Simulation summary

formula & space group & case & experiment & theory & remark & theoretical band gap [eV] \\
\hline
monoclinic Ti$_{3}$Sr$_{2}$O$_{8}$ & No. 12 & - & - & HSEsol & - & 4.56 \\
Tl3IrCl6 & P21/c & - & - & r2SCAN+rVV10 & - & 1.81 \\
infinite-layer FeSrO$_{2}$ & - & - & - & DFT (r2SCAN) & - & 0.48 \\
monoclinic TiMgTm$_{2}$O$_{6}$ & No. 14 & - & - & r2SCAN+rVV10 & 4f levels left out & 3.77 \\
pyrochlore lanthanum cerate & - & - & - & hybrid DFT (HSE06) & - & 4.03 \\
monoclinic Al$_{2}$Cu$_{2}$Te$_{3}$S & No. 5 & - & - & DD-r2SCANH with spin-orbit coupling & - & 2.09 \\
Ag2HgSiS4 & I-42m & - & - & hybrid DFT (HSE06) & - & 1.55 \\
alpha-bismuth tantalate & - & - & BiTaO4 (phase not stated): band gap 2.7 eV & DD-r2SCANH with spin-orbit coupling & - & 4.81 \\
tetragonal barium squarate & No. 140 & - & - & r2SCAN+rVV10 & - & 3.03 \\
monoclinic AuAgO$_{2}$ & No. 14 & - & - & DD-r2SCANH with spin-orbit coupling & - & 1.72 \\
Nd(HCO2)(SO4)·H2O & P41 & - & - & hybrid DFT (HSE06) & 4f levels left out & 6.56 \\
tetragonal SnGa$_{4}$Sb$_{2}$Se & No. 121 & - & - & hybrid DFT (HSE06) & - & 0.56 \\
rhombohedral Ta$_{2}$LaSrO$_{3}$N$_{3}$ & No. 155 & - & - & hybrid DFT (HSE06) & - & 2.39 \\
Ba5OS4 & I4 & - & - & hybrid DFT (HSE06) & - & 3.22 \\
orthorhombic Er$_{4}$O$_{4}$S$_{3}$ & No. 38 & - & - & hybrid DFT (HSE06) & 4f levels left out & 3.02 \\
monoclinic Li$_{2}$SiS$_{3}$ & No. 9 & - & - & r2SCAN+rVV10 & - & 3.59 \\
tetragonal Mo$_{5}$B$_{3}$ & No. 140 & - & - & DFT (r2SCAN) & - & 0.00 \\
orthorhombic Cd$_{4}$SeS$_{3}$ & No. 31 & - & - & HSEsol & - & 1.94 \\
Na3ScBr6 & P21/c & - & - & hybrid DFT (HSE06) & - & 4.64 \\
orthorhombic distrontium silicide & No. 62 & start: r²SCAN & - & GW (G0W0@r2SCAN) & - & 0.93 \\
rhombohedral GdRbSe$_{2}$ & No. 166 & - & - & hybrid DFT (HSE06) & - & 2.81 \\
tetragonal potassium ferrite & No. 122 & - & - & hybrid DFT (HSE06) & - & 4.55 \\
tetragonal BeHg$_{3}$S$_{4}$ & No. 121 & - & - & rev-vdW-DF2 & - & 0.36 \\
trigonal In$_{2}$Mg$_{2}$S$_{5}$ & No. 164 & - & - & DFT (r2SCAN) & - & 1.65 \\
trigonal HgAs$_{2}$ & No. 164 & - & - & HSE06 with spin-orbit coupling & - & 0.51 \\
tetragonal Ta$_{4}$N$_{5}$ & No. 87 & - & - & DFT-LDA & - & 0.00 \\
orthorhombic Zr$_{3}$Ca$_{4}$O$_{10}$ & No. 61 & - & - & hybrid DFT (HSE06) & - & 5.71 \\
monoclinic guanidinium hexafluorosilicate & No. 12 & - & - & hybrid DFT (HSE06) & - & 6.76 \\
orthorhombic InZn$_{3}$CuS$_{5}$ & No. 20 & - & - & DFT (r2SCAN) & - & 1.33 \\
rhombohedral WHo$_{6}$O$_{12}$ & No. 148 & - & - & hybrid DFT (HSE06) & 4f levels left out & 4.60 \\
trigonal indium tellurate & No. 150 & - & - & DD-r2SCANH with spin-orbit coupling & - & 4.36 \\
monoclinic CrAl$_{7}$Bi$_{4}$O$_{18}$ & No. 3 & - & - & hybrid DFT (HSE06) & - & 3.69 \\